Simulation summary

Q: What does RPBE//rev-vdW-DF2 give for the reaction Si2H6* → 2 SiH3* on Si-terminated tetragonal WSi2(112) precovered with 12.9 O per nm² (1.24 nm² cell) (remark: the surface itself rearranges; may include a further rebuilding of the surface; only an estimate, as no saddle converged; it binds differently on the clean surface)?
A: The coverage-induced shift of the transition-state energy from its clean-surface value, both relative to the gas phase is 2.30 eV.

Q: What does HSE06 give for a C atom (bonded to 1 H at 1.11 Å and 3 Si at 1.87 to 1.93 Å; bonded to the added H; 0.9 Å into the 4H-SiC from the interface at the Si face (0001) of 4H-SiC) at interstitial H (charge +1; 2.0 Å into the 4H-SiC from the interface at the Si face (0001) of 4H-SiC) in a stack of SiO2 (nitrided) on SiC (4H polytype, polar planes) (remark: one small model of the interface)?
A: The ground-state IAO charge of C is -0.91 e.

Q: What does rev-vdW-DF2 give for the elementary step CH3CH2I* ⟶ CH2CH2I* + H* on an Ir(111) surface precovered with hexafluoroacetylacetonate at 1.9 nm⁻² (1.61 nm² cell, hfac: hexafluoroacetylacetonate) (remark: this method missed its lab check on clean surfaces' barriers)?
A: The forward barrier Ea,fwd, referenced to the adsorbed reactant is 0.77 eV and the reverse activation barrier from the separately adsorbed products is 0.76 eV.

Q: What does r²SCAN+rVV10 give for beryllium-doped wurtzite ZnO (25% of cation sites) ((0001) film with εxx = εyy = -3% in the film plane, one Zn36Be12O48 SQS supercell, all dipoles reversed together via the layered hexagonal structure) (remark: this method missed its lab check; real films switch at far lower fields)?
A: The intrinsic switching field from the maximum slope of the energy path, forward is 45.0 MV/cm and the intrinsic coercive field for backward switching, from the steepest slope of the energy path is 48.6 MV/cm.

Q: What does r²SCAN on r²SCAN+rVV10 geometries give for a C atom (in C12H29N3Ta; bonded to 3 H and C; 4.4 Å above the adsorbate-free surface's top heavy atom; one of 5 alike) of reacted Ta(NtBu)(NEt2)3 (split into C12H29N3Ta (on Si) and C4H10N (on Si)) on Si(100)-p(2×2) (clean, buckled dimers) (surface coverage 0.42 nm⁻²) (remark: other products may be lower)?
A: The Bader atomic charge q(C) in the electronic ground state is -0.03 e, the Bader charge on C in the core-hole state, including the charge of the hole is -1.10 e, the number of electrons gained by the adsorbate on core-hole formation from Bader analysis, which overestimates the charge transfer is 0.25 and the initial-state C 1s CLS range over like atoms (max − min) is 0.18 eV.

Q: What does B3LYP-D4/C-PCM give for the second transition state in the aqueous cleavage of the Si-Si bond of SiH(OH)-Si on an edge of a ten-atom cage cut from silicon and capped with H, as on a (100) face (a cluster model of silicon) by HF with H3O⁺ (3 further explicit waters, etchant at 1 mol/L, its parts already together, associative path; at this point: Si-Si breaks and 2 H transfers)?
A: The r(Si–Si_leaving) is 3.496 Å and the abs(ν_imag) is 56 cm-1.

Task: estimate the harmonic transition-state theory on rev-vdW-DF2 result for the reaction Ru(CH2CHCH2)2(cod)* → Ru(CH2CHCH2)(CH2CCH2)(cod)* + H* on Ru(0001) precovered with 1.9 CH2CHCH2 per nm² (1.59 nm² cell, cod: 1,5-cyclooctadiene) (remark: this method missed its lab check on clean surfaces' barriers; any barrier to entering the layer is left out; may be too fast, as any rise to the separated fragments isn't counted).
Answer: log10 of the probability of reaction per impinging gas molecule at 300 °C, provided the layer does not block it 0.0

Task: estimate the HSE06 result for an undercoordinated Si atom with three O neighbours near the interface in model 2 of SiO2 on Si(111) (1.2 Å into the amorphous SiO2 from interface 1, total charge 0, reaction: Si• + H2 → Si-H + H) (remark: one path at one site in one model; this method missed its lab check).
Answer: initial-state energy relative to the isolated neutral dangling bond and gas-phase H2 0.05 eV, apparent reaction barrier measured from the isolated neutral dangling bond and gaseous H2 0.49 eV, final-state energy, EFS, with the bare neutral dangling bond and H2 in the gas phase as the energy zero 0.34 eV and ΔE_rxn (separated reactants → separated products) 0.31 eV

Task: estimate the LAK on r²SCAN geometries result for InAlP2 (space group P-4m2) in which Be replaces 3.12% of the Al atoms (3.4×10²⁰ cm⁻³) (chemically ordered alloy, periodic neutral impurities, r2SCAN lattice of the undoped host, spin-orbit coupling neglected) (remark: the same calculation in HSE06 missed its lab check).
Answer: rigid-band m*_opt of the dopant-free host at matched hole concentration 0.636 m_e and bare plasma energy for the same number of holes in the rigid bands of the undoped host 0.859 eV

Q: What does HSE06 give for V_Si near the interface of ZrO2/SiO2 on Si(001) (on the Si side, 7.2 Å from interface 1 (SiO2 on the top (001) face of Si), site with 4 Si nearest neighbors) (remark: one site in one model; a nearby site is lower; a lower state of another sort isn't counted; this method missed its lab check)?
A: The vertical charge transition level above the Si VBM (charge +1 → 0) is 0.43 eV, the reorganization energy in the final charge state, q = +1 → 0 is 0.17 eV and the mass-weighted distortion ΔQ (+1/0) is 6.2 amu^½ Å.

Q: What does LAK on r²SCAN geometries give for an O atom (bonded to 2 Ga and 1 Zn at 1.81 to 2.08 Å) in amorphous Ga-Zn oxide (Ga:Zn = 1:1) (defect-free, quenched sample 5) (remark: such values missed their lab check; a learned potential made the glass)?
A: The ¹⁷O NMR quadrupolar coupling parameter C_Q is 5.02 MHz.

Q: What does DD-PBE0 on HSE06 geometries give for Ba on Hf's site next to W on Hf's site in monoclinic HfO2 (P21/c) (charge -1, spin 1/2, about C1 symmetry, nucleus: Ba with 8 O at 2.36 to 3.36 Å, part of the defect, 3.69 Å from the atom with the most spin) (remark: the isotropic part lacks core polarization)?
A: The isotropic ¹³⁷Ba hyperfine coupling a is -2.69 MHz and the anisotropic ¹³⁷Ba hyperfine parameter b (A∥ = a + 2b) is -0.82 MHz.

Task: estimate the HSE06 result for the Ti_Hf–N_O complex in hafnon (HfSiO4) (charge 0, spin 1/2, about Cs symmetry, nucleus: Si with 3 O at 1.62 to 1.63 Å and 1 N at 1.73 Å, 1.73 Å from the atom with the most spin) (remark: the isotropic part lacks core polarization).
Answer: isotropic hyperfine constant a(²⁹Si) 32.5 MHz and A_dip(²⁹Si) (A∥ = A_iso + 2A_dip) 1.14 MHz

Q: What does r²SCAN ΔSCF on r²SCAN+rVV10 geometries give for an O atom (in CO; bonded to C) of the adsorbed product of the step CoCp(CO)2 → Co(C5H5)(CO)* + CO* on bare Pt(111) (coverage 0.94 per nm²) (remark: not checked against measurements; not fully relaxed in its magnetic state; the product may have lower forms)?
A: The EB(O 1s) plus adsorbate-free surface work function, minus EB of O bonded to C in gaseous CoCp(CO)2 is -2.21 eV, the initial-state part of the O 1s shift (relative to O bonded to C in gaseous CoCp(CO)2, after adding the adsorbate-free surface's work function) is 0.54 eV and the final-state (screening) part of the O 1s shift (relative to O bonded to C in gaseous CoCp(CO)2, after adding the adsorbate-free surface's work function) is -2.75 eV.

Task: estimate the HSE06 on r²SCAN geometries result for a Zn atom (bonded to 3 O; to 4 O without the defect; 3.22 Å from the defect) at interstitial H (charge -1; as a hydroxyl; nearest metals Ga at 2.5 Å, Zn at 2.5 Å, Zn at 2.6 Å, Ga at 2.7 Å and In at 2.9 Å) in amorphous In-Ga-Zn oxide (In:Ga:Zn = 1:3:2) (remark: such values missed their lab check; a learned potential made the glass; metals trap two of the electrons, and in HSE06 such forms are almost never as stable as charge +1; includes a lasting rearrangement of the glass).
Answer: C_Q (e²qQ/h) of ⁶⁷Zn 28.2 MHz

Task: estimate the rev-vdW-DF2 result for the reaction Al(CH3)2Cl* → Al(CH3)2* + Cl* on Al/Ni-terminated NiAl(110) precovered with 3.7 (Cp) per nm² (1.64 nm² cell) (remark: this method missed its lab check on clean surfaces' barriers; only an estimate, as no saddle converged; it binds differently on the clean surface; the clean surface's cell may differ in width).
Answer: coverage-induced shift of the transition-state energy from its clean-surface value, both relative to the gas phase 1.37 eV